{"compound": "WO2Cl2 adsorbed on the Si-terminated (112) surface of tetragonal WSi2 precovered with Si at 14.5 nm⁻²", "system": "1.24 nm² cell", "method": "r2SCAN+rVV10//rev-vdW-DF2", "remark": "the same calculation in rev-vdW-DF2 missed its lab check on clean surfaces; the surface itself rearranges; it may split as it lands; the search may have missed a lower arrangement of the layer", "adsorption energy difference from the bare surface (positive if weaker) [eV]": 0.84}